Simulation summary

With r²SCAN, we obtain for Zr3Tc2Zn (P-3m1) an electron-phonon resistivity at 300 K of 18 micro-ohm cm.

With PBEsol, we obtain for Nb2 S1 Se2 (P21/m) an electron-phonon resistivity at 300 K of 238 micro-ohm cm.